Computed values

## HfWO4 in Pmn21, (100) surface, 4.5 Å film
DFT-LDA results
E_vac − E_CBM: 2.80 eV

## (11-20)-oriented ilmenite MgTiO3 surface, 7.6 Å film
LDA+U results
E_vac − E_CBM: 3.83 eV

## (110)-oriented rock-salt LiCl surface in Fm-3m, 9.1 Å film
HSE06@PBE results
E_vac − E_CBM: 1.41 eV

## (010)-oriented alpha-PbO2-type TiO2 surface, 11.2 Å film
GGA-PBE results
E_vac − E_CBM: 4.50 eV
lab value: TiO2 (phase not stated): electron affinity = 3.9 eV

## (001)-oriented InAlO3 surface in C2/m, 11.7 Å film
PBE+D3(BJ) results
E_vac − E_CBM: 5.64 eV

## (11-20)-oriented ordered Li2S0.5Se0.5 surface in R-3m, 4.2 Å film
HSE06 hybrid DFT results
E_vac − E_CBM: 1.73 eV

## CdSnS2 in R3m, two-dimensional structure, 1 layer
r²SCAN+D3(BJ) results
remark: doubtful
E_vac − E_CBM: 4.52 eV

## (010)-oriented ordered Sn0.5Ge0.5N surface in Ima2, 11.5 Å film
SCAN results
E_vac − E_CBM: 3.86 eV

## AlN in Fm-3m, (001) surface, 18.2 Å film
r2SCAN meta-GGA results
E_vac − E_CBM: 0.99 eV
lab value: AlN (phase not stated): electron affinity = 1.9 eV (clean surface, approximate)

## (010)-oriented ordered Ge0.5Si0.5O2 surface in Cmmm, 6.1 Å film
GGA-PBE results
E_vac − E_CBM: 5.54 eV

## (110)-oriented SiCO4 surface in C222_1, 13.5 Å film
r2SCAN meta-GGA results
E_vac − E_CBM: 5.43 eV

## epsilon-GaSe, two-dimensional structure, 2 layers
PBE+D3(BJ) results
E_vac − E_CBM: 3.95 eV
lab value: GaSe (phase not stated): electron affinity = 3.35 eV